Compound; Symmetry; Method; Calculated density [g/cm3]; Average nearest-neighbour interatomic distance [Å]; a-axis lattice constant [Å]; Cell length b [Å]; Lattice parameter c [Å]; Angle between the a and c axes of the conventional cell [°]
In₅P₂AsNSb; Cm, monoclinic; r2SCAN meta-GGA; 5.542; 2.446; 13.79; 4.164; 10.23; 120.3
Al₂Li₂TeSe₃; C2, monoclinic; HSE06 hybrid DFT; 3.624; 2.465; 12.42; 5.941; 6.058; 117.6